DFT results

1. oxygen vacancy, low-density amorphous InGaZnO$_4$, 5.53 g/cc, site mean: HSE06 (remark: a learned potential made the glass; not checked against measurements) lowest single-hop migration barrier of the vacancy in charge state +2 0.69 eV
2. interstitial H in non-crystalline Ga-Zn oxide of metal ratio Ga:Zn = 1:2, site mean: HSE06 (remark: a learned potential made the glass; not checked against measurements; in r2SCAN it would probably ionise first at some sites; a larger cell would probably lower r2SCAN's barrier at some sites) ΔE‡ of the lowest-barrier hop from H on metal to hydroxyl, defect charge -1 1.33 eV
3. O vacancy with two H inside, in amorphous InGaO (cation ratio In:Ga = 1:2), site mean: DD-PBE0 (remark: a learned potential made the glass; not checked against measurements; a larger cell would probably lower r2SCAN's barrier at some sites) lowest single-step E$_a$ (2 M–H → H$_2$, q = 0) 1.99 eV, min. single-hop barrier (2 metal-bound H → 1 metal-bound H + OH, charge 0) 1.35 eV
4. two H trapped at one O vacancy in amorphous In–Ga–Zn–O with an In:Ga:Zn cation ratio of 1:3:6, site mean: HSE06 (remark: a learned potential made the glass; not checked against measurements; a larger cell would probably lower r2SCAN's barrier at some sites) lowest single-step E$_a$ (2 M–H → H$_2$, q = 0) 1.35 eV